Simulation summary

Si substituting for Sc at the Σ5 (210)[001] symmetric tilt grain boundary in L12 Al3Sc (0.89 solute atoms per nm²) was studied in RPBE (remark: not checked against measurements), where its segregation energy from the same sort of site in bulk Al3Sc (negative if bound) at the most stable site equals -1.05 eV.